RuNiSrSiGe in Imm2, orthorhombic, (3+3) SL by SevenNet-0 (machine-learned potential) → formation energy -0.6 eV atom⁻¹
PtZrSi$_2$ in Cmcm, orthorhombic by r2SCAN → formation energy -0.9 eV atom⁻¹
FeTa$_4$P in P4/mcc, tetragonal by MACE-MPA-0 (machine-learned potential) → formation energy -0.4 eV atom⁻¹
PtIn2 in Fm-3m by PBEsol → VRH Poisson's ratio 0.369, longitudinal sound velocity v$_l$ (polycrystalline) 3.695 km s⁻¹, transverse elastic wave velocity in the polycrystal 1.684 km s⁻¹, Debye temperature from elastic constants 202.9 K
indium(I) selenide (In$_2$Se) in R$\bar{3}$m, rhombohedral by BEEF-vdW (remark: doubtful: it includes the strain energy of another functional's geometry) → formation energy -0.3 eV atom⁻¹
PtCoMgSi$_2$ in C2/m, monoclinic, (1+1) SL by M06-SX → computed E$_{gap}$ 0.0 eV
Mn$_2$HfAs$_2$ in I4/mmm, tetragonal by PBEsol → N(E) within ~0.4 eV of E$_F$ 0.861 states/eV per atom
RhY in P6$_3$/mmc, hexagonal by HSE06 → N(E) within ~0.4 eV of E$_F$ 0.345 states/eV per atom